Computed values

| Compound | Symmetry | Case | Method | Thermopower S with 1e+18 carriers/cm³ at 600 K [μV K⁻¹] | Thermopower S with 1e+19 carriers/cm³ at 600 K [μV K⁻¹] | Thermopower S with 1e+20 carriers/cm³ at 600 K [μV K⁻¹] | Thermopower S with 1e+21 carriers/cm³ at 600 K [μV K⁻¹] |
|---|---|---|---|---|---|---|---|
| AgHgSbSe2 | P21/m | electrons | HSE06+SOC | -193 | -447 | -290 | -92 |